Simulation summary

When bulk W2C (orthorhombic, Pbcn) is measured, the band gap is 0 eV (metallic, no gap). AM05 gives the (001) surface of W2C (space group Pbcn) (5.2 Å film) a theoretical band gap of 0.0 eV.